DFT results

[rev-vdW-DF2] adsorbed PF3 on β-phase Mo2N(001) with a mixed Mo–N termination (remark: some starts fell apart, so it may be short-lived): shortest F–Mo bond length between adsorbate and surface = 2.46 Å, shortest P–Mo bond length between adsorbate and surface = 2.31 Å, longest F–P bond in the adsorbed species = 1.67 Å